{"compound": "clean Ir(111)", "system": "ordered monolayer of the sulfonic acid C6H6O3S (R-SO3H → RSO3* + ½ H2, R = phenyl), 3.93 molecules per nm², 2 per cell", "method": "rev-vdW-DF2", "remark": "this kind of calculation missed its lab check", "monolayer height, measured from the uncoated surface's highest atom to the molecules' highest atom with H omitted [Å]": 7.2}
{"compound": "Cl diffusion in bulk Rh", "method": "r2SCAN+rVV10", "remark": "the same calculation in r2SCAN missed its lab check", "Em of the Cl–vacancy complex on Rh sites [eV]": 2.37}
{"compound": "titanium monoaluminide", "space_group": "P4/mmm", "system": "freestanding [100]-oriented nanowire, 1.01 nm in diameter,, indices of the four-atom cell, 20 atoms per repeat, as Al10Ti10, 300 K, current along the wire", "method": "r2SCAN", "remark": "not checked against measurements; magnetic here, unlike the bulk, perhaps spuriously", "G_ball (ΔEF = -0.2 eV) [G₀]": 3.26, "G_ball (ΔEF = -0.1 eV) [G₀]": 2.68, "G_ball (ΔEF = +0.1 eV) [G₀]": 2.75, "G_ball (ΔEF = +0.2 eV) [G₀]": 3.47}
{"compound": "hydroxylated monoclinic HfO2(-111), with 2.3 terminal OH, 2.3 bridging OH and 2.3 H2O per nm²", "system": "one impact of a neutral 25 eV Ar atom, incident along the normal, aimed at a point 0.1 Å from the highest Hf atom, on a line that passes 1.78 Å from O 1.0 Å below the top and 0.10 Å from Hf 2.1 Å below the top, slab at 0 K", "method": "r2SCAN molecular dynamics", "remark": "not checked against measurements; one trajectory, not a mean", "polar emission angle of reflected argon, measured from the target normal [°]": 12, "deflection angle of the reflected Ar from its incoming direction [°]": 168}
{"compound": "alpha-quartz silicon(IV) oxide", "space_group": "P3221", "system": "Hf atom occupying a Si lattice site paired with a F atom occupying an O lattice site, net spin 0 μB at charge +1 and 1 μB at charge 0, in a metastable form at charge +1", "method": "r2SCAN", "remark": "it has rearranged away from the named sites; one charge is never the lowest (negative U); such energies were too low in their lab check", "vertical photoionisation energy for electron release from charge state 0 [eV]": 5.63, "vertical emission energy for radiative hole capture at charge state 0 [eV]": 0.98}
{"compound": "rutile SnO2", "space_group": "P42/mnm", "system": "Sc on Sn's site, in its lowest form at each charge", "method": "HSE06", "remark": "the supercell may bias an open shell's anisotropy; not checked against measurements", "formation energy relative to the unstrained crystal at -1.5% hydrostatic volume strain, defect charge 0 [meV]": 61, "formation energy relative to the unstrained crystal at +1.5% hydrostatic volume strain, defect charge 0 [meV]": -62, "change in defect formation energy at -2% biaxial strain in the (001) plane for charge state 0 [meV]": 105, "change in defect formation energy at +2% biaxial strain in the (001) plane for charge state 0 [meV]": -107, "change in defect formation energy at -1% strain under uniaxial stress along [100], charge state 0 [meV]": 9, "change in defect formation energy at +1% strain under uniaxial stress along [100], charge state 0 [meV]": -12}
{"compound": "ZrCl4 on AlN(10-10) (F on every top Al, H on every top N, one each)", "system": "coverage 1.08 per nm², intact", "method": "r2SCAN+rVV10", "net Bader charge of the adsorbate [e]": 0.04, "VL shift upon adsorption [eV]": 0.76}
{"compound": "a bilayer of HfSSe (Se-Hf-S from the bottom) on ZrS2 in AbC BcA stacking", "system": "sites lettered from the bottom, anions in capitals, strained to a common lattice", "method": "rev-vdW-DF2", "remark": "not checked against measurements", "electrostatic potential step Δφ across the slab (vacuum above minus below) [mV]": 65.0, "interlayer shear mode frequency in the rigid-layer approximation [cm^-1]": 10.9, "rigid-layer compressional mode frequency [cm^-1]": 33.8}
{"compound": "clean GaN(10-10) surface", "system": "surface Ga atom (bonded to 3 N, and to F of the adsorbate; 0.1 Å below the adsorbate-free surface's top heavy atom) beside intact adsorbed MoF6, coverage 1.01 per nm²", "method": "r2SCAN ΔSCF on r2SCAN+rVV10 geometries", "remark": "its lab check passed, but had no case like this; its calibration, in a metal, may not carry over", "BE(Ga 2p3/2) relative to E_vac of the surface prior to adsorption (single-line experimental calibration) [eV]": 1122.02}
{"compound": "rutile TiO2, clean (110) surface", "system": "ordered monolayer of the amine C12H27N (R-NH2 → RNH2*, R = dodecyl)", "method": "rev-vdW-DF2", "remark": "not checked against measurements; sensitive to the slab's thickness; a small difference, which magnifies errors; at one density or more, not every molecule is bonded to the surface", "ΔE per added molecule (3.49 → 5.23 molecules/nm², ΔE < 0 favorable) [eV]": -1.5}
{"compound": "amorphous In-Zn oxide (In:Zn = 1:5)", "system": "O atom (bonded to 1 In and 3 Zn at 1.93 to 2.23 Å), defect-free, quenched sample 5", "method": "r2SCAN with semicore states", "remark": "such values missed their lab check; a learned potential made the glass", "nuclear quadrupole coupling constant C_Q of ¹⁷O [MHz]": 1.85}
{"compound": "the reaction Ru(chd)(CO)3* → Ru(chd)(CO)2* + CO* on Ru(10-11)", "system": "chd: 1,3-cyclohexadiene", "method": "harmonic transition-state theory on RPBE//rev-vdW-DF2", "remark": "no saddle, as the path falls straight to the products", "decadic logarithm of the forward rate coefficient in s⁻¹ at 200 °C": 12.8, "decadic logarithm of the forward rate coefficient in s⁻¹ at 300 °C": 12.8, "decadic logarithm of the forward rate coefficient in s⁻¹ at 400 °C": 12.8, "log10 of the backward rate constant in site⁻¹ s⁻¹ at 300 °C and unit coverages": 5.6, "base-10 logarithm of the reactive sticking coefficient at 300 °C": 0.0}